formula	symmetry	case	method	remark	result
amorphous InGaZnO_x (In/Ga/Zn molar ratio 4/2/3)	-	In atom (bonded to 6 O at 2.12 to 2.25 Å), defect-free, quenched sample 1	LAK on r2SCAN geometries	such values missed their lab check, which had only other elements; a learned potential made the glass	¹¹⁵In quadrupolar coupling constant C_Q 157 MHz
amorphous InGaZnO_x (In/Ga/Zn molar ratio 1/2/1)	-	O atom (neighbours Ga at 1.82 Å (which has 4 O), Ga at 1.96 Å (6 O), Zn at 1.97 Å (5 O)), defect-free, quenched sample 3, 1 eV broadening, energy scale calibrated to ZnO's measured peak	r2SCAN with a full core hole	not checked against measurements; a learned potential made the glass	σ_peak (O K-edge absorption, 1st of 3 peaks) 1.10 Mb; absolute height of the 2nd of 3 peaks in the oxygen K-edge absorption spectrum 0.89 Mb; maximum cross-section of the 3rd of 3 peaks in the O K-edge absorption spectrum 0.52 Mb
wurtzite AlN doped with 25% Lu on the cation sites	-	stress-free, one quasi-random Al36Lu12N48 cell	HSE06	-	κ⊥ (static, perpendicular to c, fixed strain) 8.90; clamped static relative permittivity along the c axis 11.51
gaseous boron trifluoride (BF3)	-	F atom (bonded to B; one of 3 alike), isolated molecule	r2SCAN ΔSCF on r2SCAN+rVV10 geometries	-	fluorine 1s ionisation energy referred to the vacuum level and calibrated against one measured line 694.81 eV; F 1s core-level shift with respect to H-bound F in gaseous HF 0.50 eV; F 1s XPS shift due to initial-state effects, relative to H-bound F in HF vapor 1.18 eV; final-state component ΔE_final of the F 1s shift from F bonded to H in HF gas -0.68 eV
amorphous HfO2 film with Ti3AlC(001) top and bottom electrodes	-	Al atom (bonded to 8 Ti at 2.85 to 3.13 Å and 1 Hf at 3.30 Å; 1.7 Å from the defect's centre; in the electrode's outer plane) at an O vacancy (1.8 Å into the amorphous HfO2 from the electrode's outer plane) in a stack	r²SCAN	one small model of the interface; the stack's own moments are left out	Bader atomic charge QB(Al) in the electronic ground state -1.24 e
H2O on the Al-terminated (110) surface of Al3Ti	-	-	rev-vdW-DF2	-	d(O_ads–Al_surf), shortest 2.08 Å; internal O-H bond length of the adsorbate 0.98 Å
coherent, periodic (001) multilayer of perovskite-phase SrTiO3 and BaTiO3	-	1 and 1 cation planes in turn, stress-free, space group Cm, pseudocubic axes a ≤ b	r2SCAN+rVV10	not checked against measurements; omits the quantum motion that keeps real SrTiO3 non-polar	average Ti polar off-centering along a 0.076 Å; average b-axis polar displacement of titanium atoms 0.076 Å; average Ti polar off-centering along c 0.076 Å
amorphous InGaZnO_x (In/Ga/Zn molar ratio 3/2/1)	-	Ga atom (with a share of the trapped electrons; neighbours O at 1.88, 1.92 and 1.94 Å; nearest metal In at 2.62 Å; 2.08 Å from the defect) at an O vacancy holding one H (charge -1; as H on metal; the missing O was bonded to 2 In, 1 Ga and 1 Zn; nearest metals Ga at 2.1 Å, In at 2.1 Å, Zn at 2.4 Å, In at 2.5 Å and In at 3.6 Å)	LAK ΔSCF on r2SCAN geometries	not checked against measurements; a learned potential made the glass; metals trap two of the electrons, and in HSE06 such forms are almost never as stable as charge +1; includes a lasting rearrangement of the glass; without the cell's charged background, about 0.2 eV higher per unit of positive charge	Ga 2p chemical shift in binding energy, referenced to the average of all Ga sites in the defect-free film 0.02 eV
initially bare TiN(100) with 2.8 × 10¹⁴ N cm⁻² replaced by O	-	reaction N(surface) + 1/2 O2(g) → O(surface) + 1/2 N2(g), 0.71 nm² cell	RPBE//r2SCAN+rVV10	not checked against measurements	integral reaction energy at this coverage, averaged from zero coverage -2.02 eV
the product complex of the gas-phase ligand exchange MoF5 + AlCl3 → MoClF4 + AlCl2F	-	doublet	ωB97X-V	-	r_Mo–F (bond cleaved in the reaction) 2.14 Å; Mayer bond order for the molybdenum–fluorine bond that undergoes cleavage in the reaction 0.33; r_Al–Cl (bond cleaved in the reaction) 4.82 Å; Mayer bond order for the aluminum–chlorine bond that undergoes cleavage in the reaction 0.00; separation of the molybdenum and chlorine atoms between which the reaction forms a bond 2.21 Å; Mayer bond order of the Mo–Cl bond formed in the reaction 1.24
the Σ19 (32-50)[0001] symmetric tilt grain boundary in hcp Ru	-	-	r²SCAN	not checked against measurements; a lower structure may exist	work of decohesion to relaxed, pristine free surfaces 5.34 J/m²
amorphous InGaZnO_x (In/Ga/Zn molar ratio 5/1/6)	-	O atom (bonded to 2 In and 2 Zn; 2.80 Å from the defect) at an O vacancy (charge +2; the missing O was bonded to 2 In and 2 Zn; nearest metals Zn at 2.3 Å, In at 2.4 Å, Zn at 2.5 Å, In at 2.6 Å and Zn at 3.0 Å)	r²SCAN	such values missed their lab check; a learned potential made the glass	¹⁷O C_Q -2.09 MHz; asymmetry parameter η of the electric field gradient tensor 0.49
amorphous HfO2 with 6.7 OH per nm²	-	C atom (bonded to 3 H and Al, and to Hf of the surface) of intact adsorbed AlMe3, coverage 0.84 per nm²	r2SCAN on r2SCAN+rVV10 geometries	one small patch, and a learned potential made the glass; a bond of the surface opens	Bader effective charge of carbon in the ground state -0.73 e; final-state partial charge on C from Bader analysis, including the charge of the core hole -1.37 e; Bader electrons gained by the adsorbate upon core-hole creation (overestimates the charge transfer) 0.14
gas-phase reaction NFCl2 → NFCl + Cl	-	-	PBE0-D3(BJ)	not checked against measurements	bond dissociation enthalpy (BDE) at 298 K 141.5 kJ mol⁻¹; ΔS_rxn at 298 K and 1 bar 138 J/(mol K)
reaction TaCp(CO)* → Ta(CO)* + (Cp)* on Al-terminated Al3Ta(110)	-	-	harmonic transition-state theory on r2SCAN+rVV10//rev-vdW-DF2	the same calculation in rev-vdW-DF2 missed its lab check on barriers; only an estimate, as no saddle converged	base-10 logarithm of the forward reaction rate constant in s⁻¹ at 200 °C -18.2; base-10 logarithm of the forward reaction rate constant in s⁻¹ at 300 °C -12.7; base-10 logarithm of the forward reaction rate constant in s⁻¹ at 400 °C -8.8; log10 of the reverse rate constant in s⁻¹ at 300 °C, per site at unit coverages 6.4
the aqueous reaction H2O + GeH3(GeH3) → GeH4 + GeH3(OH)	-	undissociated molecules at 1 mol/L in pure water, no explicit solvent	ωB97M-V/SMD//B3LYP-D4	checked against only a few measurements	Gibbs free energy of reaction at 25 °C 3.9 kJ mol⁻¹; electronic energy change of the reaction 20.7 kJ mol⁻¹
the gas-phase dissociative ionization e⁻ + IrCp(NCMe) → Ir(NCMe) + Cp⁺ + 2 e⁻	-	NCMe: acetonitrile	ωB97M-V//ωB97X-D3(BJ)	not checked against measurements	thermodynamic threshold (T = 0 K) 11.76 eV
amorphous Ga2O3	-	Ga atom (bonded to 4 O; to 5 O without the defect; 2.95 Å from the defect) at an O vacancy (charge 0; the missing O was bonded to 3 Ga; nearest metals Ga at 1.3 Å, Ga at 1.7 Å, Ga at 3.0 Å, Ga at 3.2 Å and Ga at 3.3 Å)	LAK on r2SCAN geometries	such values missed their lab check; a learned potential made the glass; includes a lasting rearrangement of the glass	⁷¹Ga C_Q 19.2 MHz
reaction Ru(Me-amd)* + H* → Ru* + HMe-amd* on Al-terminated RuAl(100)	-	HMe-amd: N,N'-dimethylacetamidine, Me-amd: N,N'-dimethylacetamidinate	harmonic transition-state theory on r2SCAN+rVV10//rev-vdW-DF2	the same calculation in rev-vdW-DF2 missed its lab check on barriers; the saddle is only one stage's, and another may be higher; a lower path, on which other bonds change too, may exist; DFT didn't follow the whole path	common logarithm of the rate constant of the forward reaction in s⁻¹ per site, at 200 °C and unit coverages -1.5; common logarithm of the rate constant of the forward reaction in s⁻¹ per site, at 300 °C and unit coverages 1.0; common logarithm of the rate constant of the forward reaction in s⁻¹ per site, at 400 °C and unit coverages 2.7; log10 of the reverse rate constant in s⁻¹ at 300 °C, per site at unit coverages 3.6
polar orthorhombic (Pca21) ZrO2 with La on 12.5% of the cation sites and compensating vacancies on 3.12% of the O sites, with the dopants filling adjacent cation planes in turn, normal to the polar phase's a axis	-	stress-free, Zr28La4O62 cell, uniform polarization reversal with oxygen crossing the cation planes, through Pbcm	PBEsol	not checked against measurements; a more distorted form of the stress-free polar phase is lower; includes an atom's hop to another site	activation barrier for ferroelectric switching 165.7 meV per formula unit; reaction energy of polarization switching, E_final − E_initial, without dopant rearrangement 33.0 meV per formula unit; half the switched polarization along c 69.2 μC cm⁻²
LiNbO3	R3c	LiNbO3-type structure, in compression along [2-1-10], other stresses relaxed	HSE06 on r2SCAN geometries	not checked against measurements	ideal compressive strength (estimated at the r2SCAN peak strain) 21.5 GPa
a-Al2O3 with a surface OH coverage of 7.2 per nm²	-	reaction [C5H7O2]* + Mo(cht)(CO)3 → [C5H7O2]Mo(cht)(CO)2* + CO (Mo(cht)(CO)3 = tricarbonyl(cycloheptatriene)molybdenum) at a full inhibitor layer of acetylacetone (enol) (bound by Hacac + OH* → C5H7O2* + H2O; 3.6 per nm²), 1.11 nm² cell, gas at 10 Pa	transition-state theory on rev-vdW-DF2//r2SCAN+rVV10	not checked against measurements; an unconfirmed saddle; one patch of a glass that a learned potential made; the separated products may be too high; the slab has a lower form; with estimated vibrations	base-10 logarithm of the per-site net rate in s⁻¹ at 150 °C, assuming no competing reactions -17.0; base-10 logarithm of the per-site net rate in s⁻¹ at 250 °C, assuming no competing reactions -13.8; base-10 logarithm of the per-site net rate in s⁻¹ at 350 °C, assuming no competing reactions -11.8
amorphous InGaZnO_x (In/Ga/Zn molar ratio 2/1/2)	-	In atom (bonded to 5 O; 3.95 Å from the defect) at interstitial H (charge -1; as a hydroxyl; nearest metals Zn at 2.4 Å, Zn at 2.4 Å, Zn at 2.6 Å, In at 2.9 Å and In at 3.0 Å)	HSE06 on r2SCAN geometries	such values missed their lab check, which had only other elements; a learned potential made the glass; it may ionize in a larger cell; metals trap two of the electrons, and in HSE06 such forms are almost never as stable as charge +1; includes a lasting rearrangement of the glass	¹¹⁵In quadrupolar coupling constant C_Q -294 MHz
a 3-layer stack of MoSi2N4 in AbBcBbA CaAbAaC AcCbCcA stacking	-	sites lettered from the bottom, anions in capitals	HSE06 on r2SCAN+rVV10 geometries	not checked against measurements	mean electrostatic potential at the atomic positions in layer 2 referenced to that in layer 1 (bottom layer counted first) -117.0 mV; mean electrostatic potential at the atomic positions in layer 3 referenced to that in layer 2 (bottom layer counted first) -5.2 mV